Within DFT (LDA), hexagonal niobium diboride is found to have an average volume per atom of 9.1 Å³ per atom.
Within DFT (PBE), BiGaZr2Te2 [P-4m2] (remark: doubtful) is found to have a N(E) within ~0.2 eV of EF of 0.215 states/eV per atom.
Within GLLB-SC, palladium thiophosphate [P-3m1] (uniaxial strain ∥ [1-100]: +1.5%) is found to have a me* of 1.17 m_0.
Within HSE06@PBE, SnSi4Ge5 [Cm] is found to have a theoretical energy gap of 0.87 eV.
A two-dimensional crystal of Pt2Hf2Se3S5 (+3% in-plane biaxial strain) was studied in DFT (PBEsol), where its me* equals 0.55 m_0.
Co2RuSi6 [P-3m1] (ε = +3% along [0001], all other strain components zero) was studied in MACE-MPA-0 (machine-learned potential), where its energy difference ΔE with respect to the unstrained lattice equals 9.005 meV/atom and its σ_uniaxial (tensile > 0) equals 6.901 GPa.
SiGe [P-3m1] was studied in DFT (LDA), where its lowest Γ-point phonon frequency excluding acoustic modes (imaginary reported as negative) equals 63.03 1/cm.
Within PET-OMAD-S (machine-learned potential), ZnLi6S4 [P6_3mc] is found to have a lowest Γ-point phonon frequency excluding acoustic modes (imaginary reported as negative) of 80.02 1/cm.
Within DFT (r2SCAN), a two-dimensional crystal of MoWTe4 (uniaxial strain εxx = +1%, x ∥ shortest lattice vector) is found to have an ionization energy of 4.80 eV.
Hf3TiO8 [P-4m2] (at 4 GPa) was studied in DFT (PBE), where its average volume per atom equals 10.8 Å³ per atom.
Within DFT (PBEsol), YSc5N6 [P-3m1] (-1.2% biaxial strain in the (0001) plane) is found to have a strain perpendicular to the (0001) plane of 0.562 %.
Within DFT (LDA), Ru3PbO8 [Cmmm] (biaxial ε∥ = -1.5%, (001) plane) is found to have a N(E) within ~0.4 eV of EF of 0.545 states/eV per atom, an energy difference ΔE with respect to the unstrained lattice of 5.141 meV/atom and a mean biaxial stress (tension positive) of -4.576 GPa.
manganese telluride [Fm-3m] ((111)-plane biaxial strain: +1.5%, cell clamped out of plane) was studied in DFT (PBE) (remark: not the ground state), where its density of states at the Fermi level equals 0.709 states/eV per atom, its Fermi velocity averaged over the Fermi surface equals 5.200 10⁵ m/s, its spin polarization P close to the Fermi level equals -31.63 %, its largest atomic spin magnetic moment equals 4.071 Bohr magnetons and its mean biaxial stress (tension positive) equals 1.495 GPa. Experiment gives unstrained MnTe (NiAs type, P63/mmc) an ordered moment of 5 μB (for Mn).
TaMn [Cmmm] was studied in DFT (LDA), where its density of states at the Fermi level equals 1.130 states/eV per atom, its Fermi velocity averaged over the Fermi surface equals 3.554 10⁵ m/s, its spin polarization P close to the Fermi level equals 26.72 % and its largest atomic spin magnetic moment equals 0.374 Bohr magnetons.
MgYLuO4 [I4mm] was studied in DFT (PBEsol), where its me* equals 0.51 m_0.
CuCo7Nb4 [P2/m] (uniaxial strain ∥ [001]: +1%) was studied in DFT (PBE), where its N(E) within ~0.4 eV of EF equals 1.531 states/eV per atom, its energy difference ΔE with respect to the unstrained lattice equals 0.923 meV/atom and its σ_uniaxial (tensile > 0) equals 2.240 GPa.
Within PET-OMAD-S (machine-learned potential), GaInAsSb [Pmm2] (biaxial ε∥ = +0.75%, (001) plane) (remark: without LO-TO splitting) is found to have a highest optical phonon frequency at Γ of 217 1/cm.
Within PET-OMat-S (machine-learned potential), C40 VSi2 [P6422] (-4.5% uniaxial strain along [11-20]) is found to have an energy difference ΔE with respect to the unstrained lattice of 29.01 meV/atom and a σ_uniaxial (tensile > 0) of -16.94 GPa.
LiMn3F7 [C2/c] was studied in PBE+U, where its cell parameter a equals 12.73 Å, its b-axis length equals 7.396 Å, its c-axis lattice parameter equals 7.623 Å and its lattice angle β of the conventional cell equals 124.6 degrees.
Within DFT (PBEsol), NbZrSr2O6 [P4/mmm] (initial structure: P4/mmm) is found to have an average volume per atom of 13.5 Å³ per atom.
Within PBE+U, Rh7Eu2GdB2 [P6_3/mmc] is found to have a cell parameter a of 5.463 Å and a c-axis lattice parameter of 15.22 Å.
Within DFT (PBEsol), scandium tantalate [Cmmm] (biaxial ε∥ = -1%, (100) plane) is found to have a cell parameter a of 6.684 Å, a b-axis length of 6.783 Å, a c-axis lattice parameter of 3.081 Å, a volumetric mass density of 6.892 g cm⁻³, an average nearest-neighbour interatomic distance of 1.992 Å and a minimum first-shell distance around Ta of 1.959 Å.
Within DFT (PBEsol), AgYOS [P3m1] (remark: doubtful) is found to have a me* of 0.82 m_0.
Zr6CP5 [C2/m] was studied in DFT (PBEsol), where its E_f equals -1.32 eV atom⁻¹.
Cu4ScY3 [Im-3m] was studied in DFT (PBEsol), where its N(E) within ~0.2 eV of EF equals 0.636 states/eV per atom.
Within DFT (r2SCAN), TiSiO4 [Pmma] is found to have an average volume per atom of 20.3 Å³ per atom.
Within DFT (PBEsol), frankdicksonite (barium fluoride) is found to have a total (electronic + ionic) dielectric constant of 8.4. Experiment gives BaF2 (Fm-3m) a static permittivity of 7.33 (fluorite, single crystal, at 1 MHz).
silver nitrate [R-3c] (lattice parameters set to NaNO3 values) was studied in DFT (PBEsol) (remark: without LO-TO splitting), where its highest optical phonon frequency at Γ equals 1314 1/cm.
Pd3Co [Pm-3m] was studied in MACE-MPA-0 (machine-learned potential), where its incompressibility equals 158 GPa.
Within DFT (r2SCAN), AuCs2PI6 [P4/mmm] is found to have an average volume per atom of 39.0 Å³ per atom.
Within PET-OMat-S (machine-learned potential), CoFe6Mn [P4/mmm] is found to have a C44 of 106.9 GPa, a ν (Hill average) of 0.280, an aggregate compressional wave velocity VP of 5.798 km s⁻¹, a speed of sound (shear waves, polycrystal) of 3.207 km s⁻¹ and a θD from elastic constants of 473.8 K.
PbSi2C3 [Imm2] (ε = +2.4% along [010], all other strain components zero) was studied in PBEsol+D3(BJ), where its energy difference ΔE with respect to the unstrained lattice equals 8.573 meV/atom and its σ_uniaxial (tensile > 0) equals 9.133 GPa.